First-principles data

| Formula | Space group | Case | Theory | Remark | Result |
|---|---|---|---|---|---|
| isolated slab with 8 metal-atom layers built from bulk P42/nmc Hf0.5Zr0.5O2 in the (100) orientation | - | indexed on a 3.6 × 3.6 × 5.2 Å cell, Hf and Zr in alternate planes, with 1 × (3 O replaced by 2 N) on each face per 37 Å² cell | PBEsol on r²SCAN+rVV10 geometries | not checked against measurements; the bare film is only metastable; it may have no barrier to the lower form; only metastable | ΔE per 3 O → 2 N substitution (vs. bare film, NH3 in, H2O out, negative if favorable) 3.916 eV |
| cubic strontium titanate | - | Pd_Sr defect | DD-RSH-CAM | - | r_min(Pd–O), charge state q = +2 1.85 Å; Pd displacement from the ideal lattice site, charge state +2 1.06 Å; r_min(Pd–O), charge state q = +1 2.04 Å; Pd displacement from the ideal lattice site, charge state +1 0.99 Å; r_min(Pd–O), charge state q = 0 2.00 Å; Pd displacement from the ideal lattice site, charge state 0 1.53 Å |
| 4H-SiC | P63mc | Ga on Si's site next to a vacancy of Si, on the hexagonal site of Si and the hexagonal site of Si, net spin 2 μB at charge -1 and 3 μB at charge -2 | DFT-r2SCAN | the same atoms are lower as another defect; the spin is unsure; may be a broken-symmetry spin state; the pair isn't bound at some charges; such values missed their lab check | lattice relaxation energy in charge state -1, starting from the relaxed structure of charge state -2 0.21 eV; S (q = -1, from the q = -2 geometry) 2.9; effective phonon energy at charge -1, -1/-2 configuration coordinate 53 meV; lattice relaxation energy in charge state -2, starting from the relaxed structure of charge state -1 0.21 eV; S (q = -2, from the q = -1 geometry) 3.0; effective phonon energy at charge -2, -1/-2 configuration coordinate 54 meV |
| the reaction H2O* → OH* + H* on Mo(110) precovered with 4.5 N(CH3)2 per nm² | - | 1.12 nm² cell | RPBE//rev-vdW-DF2 | the layer rearranges into a higher form than its reference, and a lower one may exist; any barrier to entering the layer is left out | energy of the activated complex relative to the reactant in the gas phase 0.80 eV |
| polar o-phase (Pca21) ZrO2 (111) film with 6 layers of metal ions and vacuum on both sides | - | polar axis c, with 1 × (OH⁻ added on the positive face and H⁺ added on the negative face), doped with 1 Ti for Zr per 46 Å² cell, dopants in the outermost cation layer at the polarization's negative face | LDA on r²SCAN+rVV10 geometries | the same calculation in r2SCAN+rVV10 missed its lab check | dopant segregation energy from the center of the film (negative when segregation is favored) -0.219 eV per Ti |
| the reaction AlH(CH3)Cl* → Al(CH3)Cl* + H* on Al/Cu-terminated θ-CuAl2(101) | - | - | rev-vdW-DF2 | - | transition-state Al–H bond length for the bond being broken 2.70 Å; magnitude of the TS imaginary frequency with the slab atoms held fixed 189 1/cm; net Bader charge of the adsorbate at the transition state -0.20 e; zero-point energy correction to the forward activation energy -0.06 eV |
| 4H-SiC (P63mc) doped with 3.8×10²⁰ cm⁻³ N (0.781% of the Si sublattice) | - | neutral dopant in a periodic supercell, quasi-cubic site with 4 C neighbors, undoped r2SCAN lattice parameters, Cs site symmetry, without SOC | DFT-r2SCAN | not checked against measurements; another form is close in energy, and other methods may prefer it | dopant-induced VB edge shift (host-core reference) -0.008 eV; VBM spectral weight 85 %; percentage contribution of nitrogen to the valence band maximum (VBM) 0.5 %; VBM exchange splitting ΔEex (minority − majority) -0.053 eV; ΔEC on doping (host-core aligned) 0.004 eV; spectral weight PKm(k) of the conduction band edge state 92 % |
| bare (1-102) surface of α-Al2O3 | - | ordered monolayer of the sulfonic acid C12H26O3S (R-SO3H → RSO3* + H*, R = dodecyl, H* on a surface anion), coverage 4.11 molecules nm⁻², 1 per surface cell | optB88-vdW on rev-vdW-DF2 geometries | this kind of calculation missed its lab check; such changes were mostly too negative | coating-induced vacuum level shift without band bending -1.21 eV |
| the reaction H2* → 2 H* on Si-terminated NiSi2(111) precovered with 13.0 Si per nm² | - | 1.15 nm² cell | rev-vdW-DF2 | not checked against measurements | ΔE of reaction with adsorbates at infinite separation -0.55 eV |
| surface reaction HfNI3_ads → HfI3_ads + N_ads on HfN(100) terminated by both Hf and N atoms | - | - | r²SCAN+rVV10//rev-vdW-DF2 | this method puts whole depositions too far uphill | ΔE of reaction with adsorbates at infinite separation 2.76 eV |
| CuAu-I ordered In0.5Ga0.5As | P-4m2 | Nb_Ga defect, chemically ordered alloy, most stable configuration at every charge state | DD-r²SCAN | not checked against measurements | Ω_rel for q = +1 with EF at the valence-band maximum 8.7 Å^3; V_rel (q = +1, EF = CBM) 24.6 Å^3; strain derivative of the defect formation energy, dE_f/dε, for biaxial tension in the (001) plane, q = +1, EF at the VBM -92 meV/%; slope of defect formation energy vs. tensile strain, uniaxial stress loading along tetragonal [100], charge +1, Fermi level at VBM -45 meV/% |
| Aurivillius-phase SrBi2Ta2O9 | Cmc21 | Ag on Bi's site, with the pure elements as reservoirs | rev-vdW-DF2 with HSE06 band edges | not checked against measurements | midgap formation energy 3.69 eV; energetically most favorable charge state, Fermi level halfway between VBM and CBM -2 e |
| the reaction SiH3Cl* → SiH2Cl* + H* on Si-terminated tetragonal WSi2(112) precovered with 6.4 Br per nm² | - | 1.24 nm² cell | harmonic transition-state theory on RPBE//rev-vdW-DF2 | the surface itself rearranges; the layer has a lower arrangement that the search missed; the layer rearranges into a higher form than its reference, and a lower one may exist; the reactant is unbound in this method, so this means little | log10 of the forward rate constant in s⁻¹ at 200 °C -7.1; log10 of the forward rate constant in s⁻¹ at 300 °C -3.7; log10 of the forward rate constant in s⁻¹ at 400 °C -1.4 |
| Y-O bond breaking by HF(aq) plus H3O⁺(aq) in Y2O3 modeled as an Y(OH)F(H2O)-OY(OH)2(H2O) cluster | - | 3 extra explicit H2O, [preassociated etchant] = 1 M, via initial coordination of the entering group to the metal | r²SCAN-D4/SMD//B3LYP-D4 | this method missed its lab check; includes the metal's uptake of water; the metal may hold too few waters; forms with a further bridge, which can be much lower, were left out | reactant-complex free energy at 25 °C, referenced to the free reactants -190.0 kJ mol⁻¹ |
| C2H4/α-cristobalite SiO2(101) with 4.9 F nm⁻² | - | adsorbed without dissociation, 0.61/nm² | RPBE-D3//r²SCAN+rVV10 | not checked against measurements | Ead (negative values indicate attraction to the surface) -0.24 eV |
| V_O defect in the interface region of a-HfO2 on a-In2O3 | - | a-In2O3 side, 0.6 Å from interface 1, local coordination 1 Hf + 2 In | TASK | one site in one model; a metastable level in HSE06; the glass itself may hold the carrier; the same calculation in HSE06 missed its lab check | ε(+1/0) − E_VBM, a-In2O3 1.25 eV |
| a-In–Ga–Zn–O with cation ratio In:Ga:Zn = 2:3:1 | - | In atom (bonded to 5 O; 3.87 Å from the defect) at an O vacancy (charge +2; the missing O was bonded to 2 Ga and 1 Zn; nearest metals Ga at 1.7 Å, Ga at 2.3 Å, Zn at 2.5 Å, Ga at 3.4 Å and Zn at 3.7 Å) | DFT-r2SCAN | not checked against measurements; a learned potential made the glass; includes a lasting rearrangement of the glass; without the cell's charged background, about 0.2 eV higher per unit of positive charge; with the core hole its sign may differ | In 1s binding energy shift in the initial-state approximation, relative to the In mean in the pristine film 0.04 eV; In 1s binding energy shift in the initial-state approximation, relative to the same atom without the defect 0.13 eV |
| second transition state for Si–O bond cleavage in SiF3-OSi(OH)3 (SiO2 cluster model) by HF in aqueous solution | - | 6 further explicit waters, etchant at 1 mol/L, associative path; at this point: Si-O forms | ωB97M-V/SMD//B3LYP-D4 | - | Wiberg bond index of the Si–O bond to the leaving group 0.64; intrinsic atomic orbital partial charge on the central silicon atom 2.03 e; IAO charge q(O) of the leaving atom -1.03 e; forming-bond Si–O Wiberg index 0.08 |
| glassy SiO_x at x = 1.75 (Si40O70 structural model) | - | one H2O molecule, at one cell's bottleneck, in a ring of 10 Si and 9 O atoms, centred 2.03 Å from the nearest atom of the undisturbed glass, closest contact H to O 1.68 Å | transition-state theory on r²SCAN+rVV10 | not checked against measurements; the glass is a bond-switching model; uncertain by an order of magnitude or more; a real film may be far more permeable | decimal logarithm of the permeability P (mol m⁻¹ s⁻¹ Pa⁻¹) of that simulation cell in the dilute-gas limit at 200 °C -19.2; decimal logarithm of the permeability P (mol m⁻¹ s⁻¹ Pa⁻¹) of that simulation cell in the dilute-gas limit at 400 °C -18.0; decimal logarithm of the permeability P (mol m⁻¹ s⁻¹ Pa⁻¹) of that simulation cell in the dilute-gas limit at 900 °C -16.7 |
| additional He atom in a-Ti35Si22N43 | - | average over simulation cells | DFT-r2SCAN | not checked against measurements; a learned potential made the glass | zero-point correction to the activation energy of permeation (from He gas) 0.08 eV |
| antiparallel bilayer of CdI2-type ZnBr2 on SnS2 with its upper layer shifted 7/12 of the cell's long diagonal from AbC CbA stacking | - | commensurate cell strained to a common lattice, A/B/C lettering from the lowest plane up, upper case for anions, AbC AcB at a shift of 1/3 | r²SCAN+rVV10 | not checked against measurements | stacking energy ΔE_stack relative to the AbC AcB registry 7.72 meV per unit cell; van der Waals gap (distance between facing atomic planes) 3.269 Å; electrostatic potential of the top vacuum region relative to the bottom one 83.9 mV |
| SiH2Cl2* ⟶ SiH2Cl* + Cl* on a 17.7 nm⁻² Pt-precovered, Si-terminated PtSi(011) surface (b < a < c) | - | in-plane cell area 1.58 nm² | optB88-vdW//rev-vdW-DF2 | the same calculation in rev-vdW-DF2 missed its lab check on clean surfaces' barriers; the path may rise further; only an estimate, as no saddle converged; further bonds break past the saddle | energy of the activated complex relative to the reactant in the gas phase -0.62 eV |
| otherwise clean Ge(001)-2×1 | - | reaction GaCH3* → Ga* + CH3* (decomposition of an adsorbed fragment; the group's CH3 moves to a surface Ge atom that is two bonds from its site) bridging the two atoms of one dimer (Ge and Ge), 2.56 nm² cell | RPBE//r²SCAN+rVV10 | not checked against measurements; the initial surface has a lower form; the surface rearranged as it relaxed | reaction energy (ΔE_rxn) -0.74 eV |
| the reaction Ru(acac)3* → Ru(acac)2* + acac* on Al/Ru-terminated RuAl(110) | - | acac: acetylacetonate | harmonic transition-state theory on RPBE//rev-vdW-DF2 | - | log10 of the forward rate constant in s⁻¹ at 200 °C 9.8; log10 of the forward rate constant in s⁻¹ at 300 °C 10.2; log10 of the forward rate constant in s⁻¹ at 400 °C 10.6; common logarithm of the rate constant of the back reaction in s⁻¹ per site, at 300 °C and unit coverages 6.7; log10 of the reaction probability per gas-surface collision at 300 °C -12.2 |
| gas-phase addition MoO2(acac)2 + Si2H6 → MoO(SiH3O)(SiH3)(acac)2 | - | acac: acetylacetonate | PW6B95-D3(BJ)//ωB97X-D3(BJ) | not checked against measurements; a species has a lower, rearranged form | heat of reaction ΔH at 298 K -47.4 kJ mol⁻¹ |
| Si0.5Ge0.5(100) p(2×2) buckled-dimer surface with 3.3 O atoms nm⁻² adsorbed on the initially clean surface | - | removal of one surface atom as SiO(g), surface area of 1.23 nm² per cell | rev-vdW-DF2//r²SCAN+rVV10 | not checked against measurements; a rebuilt layer, which a real surface needn't reach; an upper bound; one random arrangement of the alloy | energy of removal at the most favourable site found, using surface ligands where any are needed 3.06 eV |
| a-InZnO (In:Zn = 1:2) | - | Zn atom (neighbours O at 1.94, 1.94 and 1.98 Å; H at 1.81 Å; nearest metal Zn at 2.73 Å; 1.81 Å from the defect) at an O vacancy holding one H (charge +1; as H on metal; the missing O was bonded to 4 Zn; nearest metals Zn at 1.9 Å, Zn at 1.9 Å, Zn at 2.0 Å, Zn at 2.5 Å and Zn at 3.5 Å) | DFT-r2SCAN | such values missed their lab check; a learned potential made the glass; the sign means little, as η is near 1 | zinc-67 quadrupolar coupling C_Q 15.4 MHz; asymmetry ηQ of the quadrupole coupling tensor 0.88 |
| (0001) surface of β-Si3N4 covered with NH2 (6.0 nm⁻²) and NH (6.0 nm⁻²) | - | reaction N-H* + Al(iBu)3 → N-Al(iBu)2* + isobutane (first ligand exchange), in-plane supercell area of 1.50 nm² | HSE06-D3(BJ)//r²SCAN+rVV10 with a ωB97M-V cluster correction | not checked against measurements | initial-state adsorption energy ΔE_ads (negative if energetically favourable) -1.85 eV; reaction energy with reactants and products at infinite separation -1.60 eV; relative energy of the adsorbed product state before desorption (separated reactants = 0) -1.97 eV; desorption energy E_des of the gaseous product 0.37 eV |
| InGaZnO4 quenched into the amorphous state at 3 K ps⁻¹ | - | Ga atom (neighbours O at 1.82, 1.84, 1.88 and 1.88 Å; nearest metal Ga at 3.08 Å), melt-quench model no. 6, without defects | HSE06 ΔSCF on r²SCAN geometries | not checked against measurements; a learned potential made the glass | ΔBE(Ga 2p) relative to the Ga mean in the defect-free film 0.14 eV |
| an N vacancy near the interface of Si3N4 on the polar faces of GaN | - | 1.4 Å into the amorphous Si3N4 from interface 2, the N face, (000-1), of GaN against Si3N4 | TASK | one site in one model; a metastable level in HSE06; the same calculation in HSE06 missed its lab check | ε(+1/0) − E_VBM, GaN 2.94 eV; ε(0/-1) − E_VBM, GaN 1.74 eV |
| substrate-free ZrO2 film 6 cation layers thick, cut parallel to the (-111) plane of the monoclinic P21/c crystal | - | 1 Zr of the outermost cation layer replaced by Be, with 1 O vacancy, per 44 Å² cell, no adsorbates | PBEsol on r²SCAN+rVV10 geometries | not checked against measurements | dopant solution energy per Be atom, wurtzite BeO consumed and monoclinic ZrO2 released 1.062 eV per Be; change in vacuum-level discontinuity on dopant incorporation (surface near the dopants minus remote surface) 0.23 eV |
| otherwise clean InN(10-10) | - | reaction NH3(g) + C2H5* → NH2* + C2H6(g) (exchange with a surface group; the molecule's H atom bonds to the surface group's C atom, and the rest of the molecule stays on the surface) at a surface In atom, a neighbouring N bears H, 1.61 nm² cell | transition-state theory on r²SCAN+rVV10 | not checked against measurements; the barrier may be largely the molecule's release from another site | log10(rate/s⁻¹) per free site from the gas at 1 Torr, 400 °C 1.9; log10(rate/s⁻¹) per free site from the gas at 1 Torr, 550 °C 1.9; log10(rate/s⁻¹) per free site from the gas at 1 Torr, 700 °C 2.0; log10 of the rate constant in s⁻¹ from the adsorbed state at 400 °C 2.0; log10 of the rate constant in s⁻¹ from the adsorbed state at 550 °C 4.0; log10 of the rate constant in s⁻¹ from the adsorbed state at 700 °C 5.4 |